r2SCAN meta-GGA gives the (110) tetragonal RbScO2 surface (#122) (8.4 Å thick) an ionisation energy of 4.4 eV.
HSE06 hybrid DFT gives the (110) cubic ZrNH surface (#216) (5.3 Å thick) a specific surface energy of 1.5 J m-2.
r2SCAN meta-GGA gives neutral H in an interstitial position in orthorhombic Cd2BiAsO6 (#36) (relative to the pure elements, supercell of 40 atoms) a formation energy E_f of 1.3 eV.
MS-PBEl predicts that Sc on the Ca site (9-fold site) in orthorhombic Ca2MgAsSb (#36) (1 of 12 replaced) (remark: doubtful: it includes the strain energy of another functional's geometry) has a substitution energy of 1.1 eV.